First-principles data

[r2SCAN on r2SCAN+rVV10 geometries] pristine (0001) facet of hexagonal-phase La₂O₃, C atom (in C2H6N; bonded to 3 H and N, and to La of the surface) of the adsorbed product of the step SiMe3(NMe2) → SiMe3* + NMe2*, coverage 0.83 per nm² (remark: the product may have lower forms): ground-state QTAIM charge of C = 0.37 e
[DFT-PBEsol] aluminum antimonide, Te_{Sb} defect, charge +1: tellurium–aluminum distance for the 4 closest aluminum neighbors = 2.76 Å, force constant k of the Te–Al stretch (4 nearest Al atoms) = 2.9 eV/Å²
[optB86b-vdW on r2SCAN geometries] tantalum disilicide (P6₂22, #180), vacancy-mediated migration of molybdenum, on Ta's site, paired with a vacancy of Ta (remark: not checked against measurements): Eb(solute–vacancy), with Eb > 0 for attraction = 0.17 eV
[RPBE//r2SCAN+rVV10] otherwise clean Si(001)-2×1, with one Ge atom in the nearest like top site that isn't bonded to the site, reaction GeH3* → GeH2* + H* (decomposition of an adsorbed fragment; the group's H moves to a surface Si atom that is three or more bonds from its site, and its Ge atom bonds to a surface Ge atom that is two bonds from its site) at the two atoms of one dimer (Si-GeH3 and Si-H), 2.36 nm² cell (remark: not checked against measurements; a bare dimer is flat rather than buckled in some state): reaction energy ΔE = -0.14 eV, reaction energy into the product at the optimal site identified = -0.87 eV
[scalar-relativistic Hartree-Fock] free pair of neutral helium and ruthenium atoms, lowest electronic state found, relative to the separate atoms (remark: not checked against measurements): V(r = 0.7 Å) = 69.46 eV, V(r = 0.8 Å) = 42.91 eV, V(r = 0.9 Å) = 27.17 eV, V(r = 1 Å) = 17.46 eV, V(r = 1.1 Å) = 11.39 eV, V(r = 1.2 Å) = 7.588 eV
[ωB97M-V/SMD//B3LYP-D4 with 12 explicit outer waters] molecule of CH₂O₂ in an aqueous environment, singlet, protonated at carboxyl O; ligand, in any protonation state: formate: mean net charge of the outer water shell from IAO population analysis = 0.03 e
[harmonic transition-state theory on RPBE//rev-vdW-DF2] Ru(cyclo-CH₂CHCHCHCHCH)(C₆H₆)* → Ru(C₆H₆)* + cyclo-CH₂CHCHCHCHCH* on Ru(0001) (remark: the barrier may be far too high, as the path may not begin at the reactant's lowest pose): log10(k1/s⁻¹), forward step, T = 200 °C = 12.5, log10(k1/s⁻¹), forward step, T = 300 °C = 12.8, log10(k1/s⁻¹), forward step, T = 400 °C = 13.1, log10 of the reverse rate constant in s⁻¹ at 300 °C, per site at unit coverages = 0.1
[optB88-vdW//rev-vdW-DF2] (110) zirconium disilicide surface (Cmcm, #63), outer planes as cut: Si/Zr/Zr/Si at depths of 0.0/0.5/1.3/1.8 Å, axes: 3.7 × 14.8 × 3.7 Å (remark: not checked against measurements): work function φ = 4.39 eV; vs measured: ZrSi2 (Cmcm): work function = 4.1 eV
[PBE0-D3(BJ)//ωB97X-D3(BJ)] gas-phase dissociative electron attachment e⁻ + InMe(vinyl) → In(vinyl) + CH3⁻ (remark: not checked against measurements): thermochemical reaction threshold ΔE(0 K) = 1.16 eV
[r2SCAN-D4//ωB97X-D3(BJ)] gaseous PGMEA, name: 1-methoxy-2-propyl acetate (remark: this method's mean absolute error is over its lab check's limit): ionization energy without geometry relaxation = 9.00 eV
[r2SCAN+rVV10] tetragonal (P42/nmc) Hf₀.₅Zr₀.₅O₂ co-doped with La on 6.25% and Ce on 3.12% of the cation sites, with compensating vacancies on 1.56% of the O sites, stress-free, one quasi-random Zr15Hf14La2CeO63 cell (remark: not checked against measurements): shortest cell edge in the pseudocubic setting = 5.117 Å, pseudocubic lattice parameter bpc, with apc ≤ bpc ≤ cpc = 5.131 Å, length of the longest pseudocubic cell edge = 5.192 Å
[LAK on r2SCAN geometries] amorphous In-Ga-Zn oxide (In:Ga:Zn = 5:1:6), In atom (bonded to 5 O at 2.09 to 2.54 Å), defect-free, quenched sample 1 (remark: such values missed their lab check, which had only other elements; a learned potential made the glass): ¹¹⁵In NQCC (C_Q) = 275 MHz
[HSE06 ΔSCF on r2SCAN+rVV10 geometries] beta-Si₃N₄ (0001) (clean surface), N atom (bonded to 2 C, and to Si of the surface) of intact adsorbed pyridine, coverage 0.67 per nm² (remark: not checked against measurements; the surface is metastable, as it has a lower form): core-level N 1s binding-energy shift (relative to N bonded to 2 C in gaseous pyridine) = -0.91 eV
[HSE06 on r2SCAN+rVV10 geometries] TiO₂ in its anatase form, (001) film at -2% biaxial strain, space group I41/amd (remark: not checked against measurements): theoretical band-gap energy = 3.90 eV
[DLPNO-CCSD(T)/CBS//B3LYP-D4 plus ωB97M-V/SMD solvation] reaction HCl + Si(OH)₃(OB(OH)₂) → BCl(OH)₂ + Si(OH)₄ in aqueous solution, undissociated molecules at 1 mol/L in pure water, no explicit solvent (remark: checked against only a few measurements): change in Gibbs energy on reaction at 25 °C = 25.6 kJ mol⁻¹
[transition-state theory on HSE06-D3(BJ)//r2SCAN+rVV10] a-SiO₂ (4.1 OH/nm²), reaction O-H* + Ge2H6 → O-GeH3* + GeH4, 1.45 nm² cell, gas at 10 Pa (remark: r2SCAN+rVV10 missed its lab check on sticking probabilities; one patch of a glass that a learned potential made; the slab has a lower form; with estimated vibrations): log10 of net reaction events per site per second at 150 °C, disregarding competing reactions = -17.9, log10 of net reaction events per site per second at 250 °C, disregarding competing reactions = -14.5, log10 of net reaction events per site per second at 350 °C, disregarding competing reactions = -12.1, log10 of net reaction events per site per second at 450 °C, disregarding competing reactions = -10.4
[LAK + Boltzmann transport with a constant mean free path] La5Ni6In11 (Cmmm), r2SCAN structure, axes c < a < b (remark: not checked against measurements): three-axis average of the transverse orbital MR at a field-mean free path product of 100 T nm = 3.2 %, three-axis average of the transverse orbital MR at a field-mean free path product of 1000 T nm = 77 %, orbital LMR at B × MFP = 100 T nm (mean of three axes) = 1.5 %, orbital LMR at B × MFP = 1000 T nm (mean of three axes) = 27 %
[HSE06 ΔSCF on r2SCAN+rVV10 geometries] hydroxylated m-ZrO₂(1̄11) slab with 4.5 bridge-bonded OH per nm² of surface, N atom (in C11H24HfN3; bonded to 2 C and Hf; N-C 1.43 to 1.44 Å, N-Hf 2.10 Å) of reacted HfCp(NMe2)3 (turned into C11H24HfN3 (with H from the slab, on O)), coverage 0.75 per nm² (remark: its lab check passed, but had no case like this; other products may be lower): N 1s BE (vs. E_vac of the adsorbate-free surface, one-point calibration to experiment) = 402.04 eV
[DFT-PBEsol] Cl-doped Σ5 (210)[001] symmetric tilt grain boundary of bcc Mo, one solute atom per 0.89 nm² (remark: only its sign in r2SCAN was checked against measurements): effect of solute on work of separation, per solute atom, Rice-Wang (positive = cohesion-enhancing, negative = embrittling), ground-state solute site on either fracture surface = -3.81 eV
[DFT-r2SCAN] wurtzite AlN (P63mc), B migration by the vacancy mechanism, path: the lowest for long-range travel within one plane, on Al's site, paired with a vacancy of Al, charge -3 (remark: a rival form or path lies close; not checked against measurements): lowest principal value of the elastic dipole difference, saddle point minus orientation-averaged ground state (positive = expansive) = -8.9 eV, intermediate principal value of the saddle-point elastic dipole tensor relative to the orientation-averaged ground state (positive = expansive) = 3.2 eV, ΔP_max, largest principal elastic dipole of the transition state after subtracting the orientation-averaged ground-state dipole (positive for dilatation of the crystal) = 8.2 eV
[DFT (LDA)] anatase-phase TiO₂ with nitrogen substituting for 2 of the oxygen atoms and 1 oxygen vacancy in 8 formula units, lowest arrangement found, stress-free (remark: the same calculation in r2SCAN+rVV10 missed its lab check; these methods wrongly put other TiO2 phases below rutile): E_rel (rutile reference) = -87.3 meV per formula unit
[transition-state theory on rev-vdW-DF2//r2SCAN+rVV10] a-Al₂O₃ (7.2 OH/nm²), MoO2Cl2 adsorbed on a full inhibitor layer of 1,2-ethanedithiol (bound by ethanedithiol + OH* → C2H5S2* + H2O; 2.7 per nm²), less one molecule per cell,, 1.11 nm² cell (remark: not checked against measurements; one patch of a glass that a learned potential made; the slab has a lower form; with estimated vibrations): Arrhenius activation energy Ea,des for desorption of the intact molecule, T = 400 °C = 1.31 eV, log10 of the rate coefficient for molecular desorption in s⁻¹ at 250 °C = 6.1, log10 of the rate coefficient for molecular desorption in s⁻¹ at 400 °C = 9.0, log10 of the rate coefficient for molecular desorption in s⁻¹ at 550 °C = 10.7
[r2SCAN+rVV10//rev-vdW-DF2] the reaction cyclo[CCCCHCH]* → CCHCHCC* on Al-terminated RuAl(100) (remark: the same calculation in rev-vdW-DF2 missed its lab check): activation energy from the adsorbed reactant = 1.47 eV
[ωB97M-V/SMD//B3LYP-D4] third intermediate in the aqueous cleavage of the Si-O bond of Si(OH)F2-OH by acid hydrolysis with H3O⁺, 3 further explicit waters, etchant at 1 mol/L, associative path; at this point: adduct: bond order (Wiberg) of the Si–O linkage to the departing fragment = 0.39, intrinsic atomic orbital (IAO) charge on the Si center = 2.00 e, partial charge on the leaving oxygen from intrinsic atomic orbital analysis = -0.69 e
[vdW-DF2] AlCl₃ adsorbed on the bare (0001) facet of Ti, coverage 0.84 per nm², intact (remark: the same calculation in r2SCAN+rVV10 missed its lab check; may include a change of the slab's magnetic state; at best metastable, as a reacted form is lower in r2SCAN+rVV10): adsorption energy relative to ½ Al₂Cl₆ = -2.30 eV
[PBEsol ΔSCF on r2SCAN+rVV10 geometries] bare (010) surface of NiSi (space group Pnma, b < a and b < c), surface Ni atom (bonded to 4 Si, and to Br of the adsorbate; 0.2 Å above the adsorbate-free surface's top heavy atom) beside reacted SiBr4 (split into Br3Si (on Ni and Si) and Br (on Si)), coverage 0.89 per nm² (remark: its lab check passed, but had no case like this; the thin slab distorts; the surface is metastable, as it has a lower form; its calibration, in a metal, may not carry over; other products may be lower): Ni 2p3/2 core-level binding energy relative to EF (calibrated against one experimental peak) = 852.85 eV
[harmonic transition-state theory on RPBE//rev-vdW-DF2] reaction Mo((CH3)3CN)(NH3)* → Mo((CH3)3CNH)(NH2)* on Mo/N-terminated β-Mo2N(001) (remark: the program warned about an electronic state): log10(k_−1/s⁻¹), reverse step, T = 300 °C = -4.0
[CCSD(T)//ωB97X-D3(BJ)] gas-phase H₂ activation by Pt(CH₂CHCH₂)₂ through oxidative addition to yield PtH₂(CH₂CHCH₂)₂ (remark: the same calculation in ωB97M-V missed its lab check on transition metals' reaction enthalpies): heat of reaction ΔH at 298 K = 29.8 kJ mol⁻¹
[HSE06 on r2SCAN geometries] a-In–Ga–Zn–O with cation ratio In:Ga:Zn = 10:1:1, O atom (bonded to 3 In and 1 Zn at 2.06 to 2.22 Å), defect-free, quenched sample 4 (remark: such values missed their lab check; a learned potential made the glass): oxygen-17 quadrupolar coupling C_Q = -2.34 MHz
[scalar-relativistic LDA] an isolated pair of neutral Xe and Re atoms, lowest electronic state found, head-on collision, by centre-of-mass energy (remark: not checked against measurements): minimum interatomic separation R_min in a collision at 300 eV = 1.015 Å, minimum interatomic separation R_min in a collision at 1000 eV = 0.758 Å, minimum interatomic separation R_min in a collision at 3000 eV = 0.558 Å
[RPBE] interfacial Zn in the Mo(110)/Al₂O₃(0001) coincidence interface (alpha polymorph of Al₂O₃, Al-terminated), one solute atom per 0.77 nm², matched at 11:4 surface cells, rotated by 7.1°, Al2O3 strained by 2.4% and -3.9% (remark: not checked against measurements; an idealized interface, with no sites tried inside the Al2O3; the cell's two interfaces act on each other across the thin layer): E_seg,min (from a bulk Mo substitutional site, negative if bound) = -0.91 eV
[DFT-PBEsol] HfNi2Si2 (I4/mmm), r2SCAN structure: ⟨vF⟩ = 5.69 ×10⁵ m/s